DFT results

We ran r2SCAN+rVV10 on the etch step (*N)2Si(OH)2 + H2O(g) + H2O(g) → (*N)Si(OH)3 + *NH + H2O(g) (H2O breaking the Si-N back bond, with a second H2O as the proton's relay; once the site has reacted with 1 H2O) on a-Si3N4 (NH2 areal density = 4.3 nm⁻², NH areal density = 4.3 nm⁻²) (site: Si, initial bonds: O 1.63 Å, O 1.66 Å, N 1.75 Å, N 1.79 Å, bond broken: 1.75 Å, cell area: 1.16 nm²) (remark: its edge-sharing tetrahedra may be unusually reactive; one patch of a glass that a learned potential made; one site of one small amorphous model; the surface is metastable, as it has a lower form) and found that its length of the newly formed Si–O bond in the product is 1.68 angstrom and its length of the newly formed N–H bond in the product is 1.02 angstrom.

When the reaction O-SiH2(NHtBu)* + H2O → O-SiH2(OH)* + tBuNH2 (co-reactant's ligand exchange; following O-H* + SiH2(NHtBu)2 → O-SiH2(NHtBu)* + tBuNH2; the grafted Si is bonded to one O of the surface) on hydroxylated α-Al2O3(0001), with 15.3 bridging OH per nm² (1.37 nm² cell) is calculated with r2SCAN+rVV10, the length of the newly formed Si–O bond in the product is 1.63 angstrom.

We ran r2SCAN+rVV10 on the reaction O-H* + SiCl4 + NMe3 → O-SiCl3* + NMe3·HCl (first ligand exchange) on SiO2(101) (α-cristobalite, 4.9 single silanols/nm²) (simulation cell of area 1.63 nm²) and found that its length of the newly formed Si–O bond in the product is 1.59 angstrom.

When the reaction SiCl4 → SiCl3* + Cl* (dissociative adsorption) on bare anatase TiO2(101) (1.16 nm² cell) is calculated with r2SCAN+rVV10, the length of the newly formed Si–O bond in the product is 1.61 angstrom and the length of the newly formed Cl–Ti bond in the product is 2.25 angstrom.